NiSc2N2 [I4/mmm] was studied in DFT (r2SCAN), where its E_form equals -1.61 eV per atom. Within DFT (r2SCAN), YSb3 [Pm-3m] is found to have an E_form of -0.38 eV per atom. Within r2SCAN+rVV10, thallium vanadium sulfide (Tl3VS4) [I-43m, no. 217] is found to have an E_form of -0.72 eV per atom. HfKCsCl6 [P6_3mc, no. 186] was studied in DFT (r2SCAN), where its E_form equals -2.29 eV per atom. Pd9SrP5 [P6_3/mmc, no. 194] was studied in DFT (r2SCAN), where its E_form equals -0.59 eV per atom. Within DFT (LDA), Ir2ZrMg [Fm-3m, no. 225] is found to have an E_form of -0.74 eV per atom. Within hybrid DFT (HSE06), AlGaSb2 [P-4m2, no. 115] is found to have an E_form of -0.27 eV per atom. Within DFT (r2SCAN), Au5Ag6Pd4K3 [P6/mmm, no. 191] is found to have an E_form of -0.12 eV per atom.